Calculated properties

We ran r2SCAN+rVV10, without spin-orbit coupling, over all directions on SrZnSe$_2$ in I-42d, no. 122 and found that its m$_e$* is 0.21 m₀.

We ran DFT (r2SCAN) on La$_3$Co$_4$Si$_4$ in I-43m, no. 217 and found that its ρ$_{calc}$ is 6.50 g/cm³, its E$_{compound}$ − E$_{competing}$ phases is 45 meV per atom, its atomization energy per atom is 5.09 eV atom⁻¹ and its density of states at the Fermi energy is 0.42 per eV per atom.